| crystal | system | method | remark | solute segregation energy to the energetically preferred site from a substitutional site in bulk RhAl (negative if bound) [eV] |
|---|---|---|---|---|
| S substituting for Al at the Σ5 (310)[001] symmetric tilt grain boundary in RhAl with the CsCl structure | areal solute density 1/0.84 nm⁻² | RPBE | not checked against measurements | -1.67 |